Be2 Ca1 N2 [P-3m1] was studied in WC, where its orientationally averaged effective hole mass (harmonic average) equals 0.563 m_e.
H4 K1 Na1 Pd1 [I-4m2] was studied in PBE (remark: doubtful), where its orientationally averaged effective hole mass (harmonic average) equals 3.091 m_e.
Within PBE, Hf3 N8 Si3 [Pm] (remark: doubtful) is found to have an orientationally averaged effective hole mass (harmonic average) of 1.823 m_e.
Within PBE, Na4SnO4 (sodium orthostannate) [P-1] (+2% axial strain in the [001] direction) (remark: doubtful) is found to have an orientationally averaged effective hole mass (harmonic average) of 7.468 m_e.
Within PBE, ordered PbZr0.5Ti0.5O3 [P4mm] (uniaxial strain ∥ [110]: -3%, transverse dimensions constant) is found to have an orientationally averaged effective hole mass (harmonic average) of 0.529 m_e, a strain energy per atom of 9.727 meV atom⁻¹ and a tension-positive uniaxial stress of -7.059 GPa.
As1 Ga3 P2 [P3m1] (+3% shear, axes [11-20] and [0001]) was studied in LDA, where its orientationally averaged effective hole mass (harmonic average) equals 0.162 m_e, its strain energy per atom equals 2.692 meV atom⁻¹ and its shear stress τ equals 1.397 GPa.
O6 Sn1 Sr2 Ti1 [Fm-3m] (uniaxial strain ∥ [110]: +3%, transverse dimensions constant) was studied in PBE, where its orientationally averaged effective hole mass (harmonic average) equals 1.157 m_e.
ordered PbHf0.5Zr0.5O3 [P4/mmm] was studied in r2SCAN (remark: doubtful), where its orientationally averaged effective hole mass (harmonic average) equals 0.483 m_e.
Within rSCAN, cotunnite (lead chloride) is found to have an orientationally averaged effective hole mass (harmonic average) of 1.636 m_e.
Within GLLB-SC, Bi3 Ge1 Sc1 Se7 [P3m1] is found to have an orientationally averaged effective hole mass (harmonic average) of 0.513 m_e.
Within PBEsol, Mo1 O9 W2 [Cmmm] (-1.5% isotropic strain within the (010) plane) (remark: doubtful: the gap is so narrow that the bands may be inverted) is found to have an orientationally averaged effective hole mass (harmonic average) of 1.813 m_e.
Within PBE, Ge1 O6 Si2 [C222] (remark: doubtful) is found to have an orientationally averaged effective hole mass (harmonic average) of 3.205 m_e.
Within PBEsol, B6 N5 P1 [Cm] ((010)-plane biaxial strain: +2%, cell clamped out of plane) (remark: doubtful) is found to have an orientationally averaged effective hole mass (harmonic average) of 0.310 m_e.
Experimentally, C (diamond, Fd-3m) at ambient pressure has a hole mass of 1.1 m_e (300 K). lonsdaleite (carbon) [P63/mmc] (pressure: 2 GPa) was studied in LDA (VWN), where its orientationally averaged effective hole mass (harmonic average) equals 0.463 m_e.
ordered AlSb0.75As0.25 [P-43m] was studied in LDA, where its orientationally averaged effective hole mass (harmonic average) equals 0.189 m_e.
T2-MgAl2C2 ((0001)-plane biaxial strain: +2.4%, cell clamped out of plane) was studied in GLLB-SC, where its orientationally averaged effective hole mass (harmonic average) equals 0.710 m_e.
Pb3 S1 Te2 [I4/mmm] ((001)-plane biaxial strain: +1.6%, cell clamped out of plane) was studied in r2SCAN, where its orientationally averaged effective hole mass (harmonic average) equals 0.161 m_e, its strain energy per atom equals 5.923 meV atom⁻¹ and its direction-averaged in-plane stress σip (positive for tension) equals 1.784 GPa.
Ga1 In1 S3 [R32] was studied in r2SCAN, where its orientationally averaged effective hole mass (harmonic average) equals 0.660 m_e, its G_VRH equals 29.73 GPa, its Young's modulus (Voigt–Reuss–Hill average) equals 80.27 GPa, its elastic constant C11 equals 143.0 GPa and its elastic constant C12 equals 80.58 GPa.
A sheet of GaSBr (+1% biaxial strain in its plane) was studied in r2SCAN, where its orientationally averaged effective hole mass (harmonic average) equals 0.451 m_e, its strain energy per atom equals 1.610 meV atom⁻¹ and its mean in-plane stress (σxx + σyy)/2 (negative in compression) equals 0.977 N/m.
MnSbS3 [C2/m] was studied in LDA, where its orientationally averaged effective hole mass (harmonic average) equals 0.599 m_e and its maximum spin magnetic moment on a single atom equals 2.358 Bohr magnetons.
Within GLLB-SC, ordered K0.5Li0.5Br0.5I0.5 [R3m] (pressure: 1.5 GPa) (remark: doubtful) is found to have an orientationally averaged effective hole mass (harmonic average) of 0.949 m_e.
Within LDA, HfZrTi2O8 [P2] is found to have an orientationally averaged effective hole mass (harmonic average) of 1.682 m_e.
Ca1 Li1 P1 [P-62m] (+2% isotropic strain within the (0001) plane) was studied in LDA, where its orientationally averaged effective hole mass (harmonic average) equals 0.310 m_e.
ordered Sn0.125Ge0.875S0.125Se0.875 [Pm] (uniaxial strain ∥ [001]: +1.5%, transverse dimensions constant) was studied in rVV10, where its orientationally averaged effective hole mass (harmonic average) equals 0.398 m_e.